{"formula": "4H-silicon carbide", "case": "complex formed by a Si monovacancy and F in an interstitial position, 4H polytype, charge -2, spin 1/2, on the quasi-cubic site of Si, about Cs symmetry, nucleus: Si with 4 C at 1.82 to 1.90 Å, 1.82 Å from the atom with the most spin, mean of 2 alike", "xc": "HSE06", "remark": "the isotropic part lacks core polarization", "²⁹Si isotropic hf coupling (Axx + Ayy + Azz)/3 [MHz]": 32.4, "b(²⁹Si) (A∥ = a + 2b) [MHz]": 0.61}
{"formula": "diamond cubic Si", "sg": "Fd-3m", "case": "interstitial Mn, charge +1, spin 2, about C3v symmetry, nucleus: Si with 4 Si at 2.34 to 2.41 Å and 1 Mn at 2.47 Å, 2.47 Å from the atom with the most spin, mean of 3 alike", "xc": "PBEsol on HSE06 geometries", "remark": "the isotropic part lacks core polarization", "²⁹Si isotropic hf coupling (Axx + Ayy + Azz)/3 [MHz]": 3.98, "b(²⁹Si) (A∥ = a + 2b) [MHz]": 1.35}
{"formula": "β-silicon nitride", "sg": "P6₃/m", "case": "Ti in an interstitial position, charge +1, spin 3/2, about S6 symmetry, nucleus: Si with 4 N at 1.71 to 1.76 Å, 2.82 Å from the atom with the most spin, mean of 6 alike", "xc": "PBEsol on HSE06 geometries", "remark": "the isotropic part lacks core polarization", "²⁹Si isotropic hf coupling (Axx + Ayy + Azz)/3 [MHz]": -1.11, "b(²⁹Si) (A∥ = a + 2b) [MHz]": -0.94}
{"formula": "alpha-quartz silicon dioxide", "case": "complex formed by F in an interstitial position and H in an interstitial position, charge -1, spin 1/2, about C1 symmetry, nucleus: Si with 4 O at 1.66 to 1.72 Å and 1 F at 1.70 Å, 2.18 Å from the atom with the most spin", "xc": "r²SCAN on HSE06 geometries", "remark": "this charge is never the stable one; the isotropic part lacks core polarization", "²⁹Si isotropic hf coupling (Axx + Ayy + Azz)/3 [MHz]": 17.5, "b(²⁹Si) (A∥ = a + 2b) [MHz]": -0.70}
{"formula": "disilicon dinitride oxide (Si₂N₂O)", "sg": "Cmc2₁", "case": "Cu dopant on a Si site, charge +1, spin 2, about C1 symmetry, nucleus: Si with 1 O at 1.61 Å and 3 N at 1.71 to 1.74 Å, 3.15 Å from the atom with the most spin, mean of 2 alike", "xc": "DD-PBE0 on HSE06 geometries", "remark": "the isotropic part lacks core polarization", "²⁹Si isotropic hf coupling (Axx + Ayy + Azz)/3 [MHz]": 7.89, "b(²⁹Si) (A∥ = a + 2b) [MHz]": -0.23}